Crystal; Space group; System; Functional; Computed Eg [eV]
RbLiCd3O4; Cm; +1% uniaxial strain along [010]; HSE06; 2.08